Calculated properties

We ran mBJ on LaScAl2O6 in P4/mmm (+0.75% shear strain between [100] and [001]) and found that its calculated lowest direct bandgap is 2.801 eV.

When Ta5Rh in Cmmm is calculated with HSE03, the calculated E_gap is 0.00 eV.

When AlCl2Br in C2/m is calculated with PET-OMAD-S+D3(BJ) (machine-learned potential), the volume per atom is 27.6 Å³/atom.

We ran MS-PBEl on triclinic CuWO4 in P-1 (-1.2% biaxial strain in the (001) plane) and found that its density of electronic states g(E) within roughly 0.4 eV on either side of the Fermi level is 0.347 states/eV per atom.